With ωB97M-V//ωB97X-D3(BJ), we obtain for gaseous Ca(OH)2 (name: dihydroxocalcium) a Ca 4s component of the MO hosting the attached electron after geometry relaxation of the anion of 57 %, a share of the attached electron's orbital in the relaxed anion not accounted for by the isolated atoms' occupied shells of 41 % and a r.m.s. radius of the attached electron's orbital in the geometry-optimised anion of 3.7 Å. Calculations on gaseous CaF (name: calcium monofluoride) with ωB97M-V//ωB97X-D3(BJ) yield a Ca 4s component of the MO hosting the attached electron after geometry relaxation of the anion of 85 %, a share of the attached electron's orbital in the relaxed anion not accounted for by the isolated atoms' occupied shells of 14 % and a r.m.s. radius of the attached electron's orbital in the geometry-optimised anion of 2.9 Å.